At the rSCAN level, Pb3ZrTi2O9 [Pm] (remark: doubtful) shows a harmonic average of the effective mass of holes over crystal directions of 0.558 m_0. At the DFT-PBEsol level, rhombohedral TlAsF6 [R-3, no. 148] (in the KAsF6 lattice) shows a harmonic average of the effective mass of holes over crystal directions of 2.965 m_0. According to DFT (LDA), orthorhombic InSc5N6 [Cmmm, no. 65] (remark: doubtful: the gap is so narrow that the bands may be inverted) has a harmonic average of the effective mass of holes over crystal directions of 0.326 m_0. According to DFT-r2SCAN, a two-dimensional crystal of Bi2S3 (in-plane strain: -1%, biaxial) has a harmonic average of the effective mass of holes over crystal directions of 0.956 m_0, an E_strain of 1.900 meV per atom and a mean normal membrane stress (tension positive) of -1.034 N/m.